Calculated properties

According to DFT-r2SCAN, the (111) surface of V6SiSb (space group Pm-3) (ending in half a plane of Si over 3 V) has a surface energy of 2.3 J/m².

According to DFT-r2SCAN, the (1 0 -1) surface of Y6C3S2 (space group C2/m) (3 Y termination above C3S2) has a surface energy of 0.9 J/m².

According to r²SCAN+U+rVV10, the (10-10) surface of Cs3Cr2Cl9 (space group P63/mmc) (ending in half a plane of Cs over Cl) has a surface energy of 0.2 J/m².

According to DFT-r2SCAN, the (001) surface of Y2ZnO4 (space group C2/m) (ending in O over Y) has a surface energy of 0.8 J/m².

At the DFT-r2SCAN level, the (1 0 -2) surface of alpha-lanthanum scandium borate (a half layer of B4O12 termination above LaSc3) shows a surface energy of 1.3 J/m².

According to DFT-r2SCAN, the (011) surface of AgInSbS4 (space group Imma) (ending in half a plane of In over Ag) has a surface energy of 0.4 J/m².

At the r²SCAN+rVV10 level, the (310) surface of HgCd2SeS2 (space group Cmc21) (ending in HgCd2SeS2 over HgCd2SeS2) shows a surface energy of 0.4 J/m².

At the r²SCAN+rVV10 level, the (1 0 1) surface of digallium pentatelluride (space group I4/m) (Te termination above Ga) shows a surface energy of 0.4 J/m².

According to DFT-r2SCAN, the (01-12) surface of ZnIrF6 (space group R-3) (F termination above 2 F) has a surface energy of 0.3 J/m².

According to DFT-r2SCAN, the (001) surface of Hf2Cr2C3 (space group C2/m) (ending in Cr over C) has a surface energy of 1.9 J/m².

At the DFT-r2SCAN level, the (10-10) surface of DyNiP (space group P63/mmc) (0.5 Dy (out of 2 Dy) termination above Ni (out of NiP), P (out of NiP), 1.5 Dy (out of 2 Dy) and NiP) shows a surface energy of 1.9 J/m².

At the DFT-r2SCAN level, the (10-10) surface of GdAl2Si2 (space group P-3m1) (a half layer of Gd termination above AlSi) shows a surface energy of 1.2 J/m².

According to DFT-r2SCAN, the (10-11) surface of Ti3Ru4Zn (space group R-3m) (a half layer of Zn termination above Ru) has a surface energy of 2.6 J/m².

According to DFT-r2SCAN, the (100) surface of FeCr2Te4 (space group C2/m) (ending in half a plane of Cr over 2 Te) has a surface energy of 0.4 J/m².

At the DFT-r2SCAN level, the (1 0 0) surface of TaIr2Ge2 (space group Pnnm) (Ge termination above Ir) shows a surface energy of 2.0 J/m².

At the DFT-r2SCAN level, the (0 0 1) surface of BaF3 (space group Pmmn) (2 F termination above Ba) shows a surface energy of 0.3 J/m².